- O-covered Ir(111) (0.25 ML, fcc sites, 2×2), surface Ir atom (bonded to O and 9 Ir, and to N of the adsorbate; 1.1 Å below the adsorbate-free surface's top heavy atom) beside intact adsorbed aniline, θ = 0.98 nm⁻²: r2SCAN on r2SCAN+rVV10 geometries (remark: a bond of the surface opens) atoms-in-molecules (AIM) charge on Ir in the ground state 0.34 e, net Bader charge of the core-ionized iridium atom, core-hole charge included 0.17 e